First-principles data

| Compound | Case | Theory | Remark | Trap energy E_T − E_V for the +1/0 transition, referenced to the Si valence band [eV] | E_c − E(+1/0), Si [eV] | +1/0 CTL referenced to the VBM of amorphous SiO2 [eV] | (+1/0) charge transition level below the CBM of amorphous SiO2 [eV] | Trap energy E_T − E_V for the 0/-1 transition, referenced to the Si valence band [eV] | E_c − E(0/-1), Si [eV] |
|---|---|---|---|---|---|---|---|---|---|
| Si(001)/SiO2 interface, model 3 | Si dangling bond (backed by three Si, a model of the Pb1 centre) near the interface, 1.1 Å from interface 1 on the Si side | hybrid DFT (HSE06) | one site in one model; this method failed its lab check | 0.12 | 1.01 | 3.55 | 3.93 | 1.08 | 0.05 |